We ran rVV10 on GeSb2S2Te2 in R3m and found that its a is 4.146 Å, its unit-cell parameter c is 39.19 Å, its density ρ is 5.428 g/cm^3 and its mean NN distance is 2.849 Å.